Computed values

* EtI adsorbed on hydroxylated monoclinic HfO2(-111), with 2.3 terminal OH and 2.3 bridging OH per nm², molecularly adsorbed at 0.76 per nm²: r2SCAN+rVV10 min. d(I–Hf), adsorbate I to surface Hf 3.20 angstrom, maximum change in I–C bond length upon adsorption 0.014 angstrom, largest-magnitude change in C-C bond length on adsorption (signed) -0.003 angstrom, maximum change in C–H bond length upon adsorption 0.001 angstrom